{"formula": "CuMg23Cd7GaO32", "sg": "P1", "xc": "r²SCANh", "atomic volume [Å3/atom]": 13}